Calculated properties

Ti4Mo3Rh (space group Pmmm) by HSE06 -> calculated band gap 0.0 eV